{"formula": "monoclinic InAlSe3", "sg": "C2/m", "xc": "vdW-DF-cx", "remark": "doubtful", "harmonic mean of the directional hole effective masses [m_e]": 0.986}
{"formula": "Ni2InSn", "sg": "Cmcm", "xc": "r2SCAN", "crystallographic density D_x [g/cm^3]": 9.500, "mean NN distance [Å]": 2.640, "unit-cell edge length a [Å]": 6.357, "lattice constant b [Å]": 8.759, "unit cell dimension c [Å]": 4.406, "mean In-site bond distance (CN = 14) [Å]": 2.905}